Compound; Space group; System; Theory; Remark; Electron affinity (EA) [eV]; measured
GaSb; -; (110) film, about 11 Å thick, with Bi for the outermost Sb; SCAN; -; 4.02; -
Cd2SnO4; Pbam; (010) surface, 14.9 Å film; LDA; -; 5.50; -
BiSbI₆; P312, No. 149; nanosheet, 2 layers thick; HSE06@PBE; -; 3.76; -
zincblende InN(110) surface; -; 3.6 Å thin film; LDA; -; 4.72; InN (P63mc): electron affinity 5.8 eV (approximate)
wurtzite CdS; P63mc; (10-10) surface, 3.6 Å film; PBE+D3(BJ); -; 3.59; CdS (P63mc): electron affinity 4.5 eV
In₅GaSe₆; -; nanosheet; optB86b-vdW; doubtful; 4.62; -
Mg₂SO(110) surface; P4/mmm, No. 123; 19.4 Å thin film; PBE0@PBE; -; 1.87; -
3R-MoSe₂; -; nanosheet, 4 layers thick; rev-vdW-DF2; doubtful; 4.22; -